Q: What does r2SCAN give for Sc8Zr2In in C2/m?
A: The Sc 3d partial density of states at the Fermi level per eV per Sc atom is 1.12, the Zr 4d partial density of states at the Fermi level per eV per Zr atom is 1.02, the In 5s partial density of states at the Fermi level per eV per In atom is 0.012 and the In 5p partial density of states at the Fermi level per eV per In atom is 0.41.

Task: estimate the r2SCAN result for SrIn2Ge in P21/m.
Answer: Sr 4d partial density of states at the Fermi level per eV per Sr atom 0.28, In 5s partial density of states at the Fermi level per eV per In atom 0.057, In 5p partial density of states at the Fermi level per eV per In atom 0.23, Ge 4s partial density of states at the Fermi level per eV per Ge atom 0.056 and Ge 4p partial density of states at the Fermi level per eV per Ge atom 0.12

Task: estimate the r2SCAN result for Ba3Au4Sn4 in Immm.
Answer: Ba 5d partial density of states at the Fermi level per eV per Ba atom 0.54, Au 5d partial density of states at the Fermi level per eV per Au atom 0.11, Sn 5s partial density of states at the Fermi level per eV per Sn atom 0.047 and Sn 5p partial density of states at the Fermi level per eV per Sn atom 0.82

Task: estimate the r²SCAN+rVV10 result for Y2SnTe in I41/amd.
Answer: Y 4d partial density of states at the Fermi level per eV per Y atom 0.17, Sn 5s partial density of states at the Fermi level per eV per Sn atom 0.001, Sn 5p partial density of states at the Fermi level per eV per Sn atom 0.17, Te 5s partial density of states at the Fermi level per eV per Te atom 0.001 and Te 5p partial density of states at the Fermi level per eV per Te atom 0.047